Calculated properties

compound & space group & functional & result \\
\hline
SrP$_2$N$_4$ & Ima2 & r2SCAN meta-GGA & density 3.94 g/cm³; energy above competing phases 17 meV/atom; cohesive energy 5.00 eV/atom \\
sodium hexabromoplatinate & P$\bar{3}$1m & r²SCAN+rVV10 & density 4.48 g/cm³; cohesive energy 2.89 eV/atom \\